Calculated properties

## Nb2Se2STe, sheet, +1% uniaxial strain in its plane, at right angles to a shortest lattice vector
DFT (PBEsol) results
cell length a: 3.413 Å
unit cell dimension b: 6.044 Å
avg. NN distance rNN: 2.545 Å
distance between the outermost atomic planes: 3.469 Å
shortest Nb–neighbor distance in the first coordination shell: 2.431 Å
longest Nb–X distance (X = first-shell neighbor): 2.811 Å